{"formula": "CoPtAl2", "sg": "P21", "xc": "DFT-LDA", "remark": "doubtful: it includes the strain energy of another functional's geometry", "alloy formation enthalpy from the P213 parent compounds PtAl and CoAl [meV atom⁻¹]": 38.06}